Calculated properties

- carbon substituting for oxygen near the interface of amorphous SiO2 on amorphous InGaZnO4, z = 2.5 Å into amorphous InGaZnO4, with z = 0 at interface 2: HSE06 (remark: one site in one model; one charge is only metastable; the glass itself may hold the carrier; includes a wider rearrangement of the stack; an unsure charge correction; its depth differs with its charge; this method missed its lab check) +4/-2 trap level above the valence band edge of amorphous InGaZnO4 2.67 eV